With r²SCAN+U+rVV10, we obtain for Ba2CoBr6 in P21/c an enthalpy of formation of -1.92 eV per atom.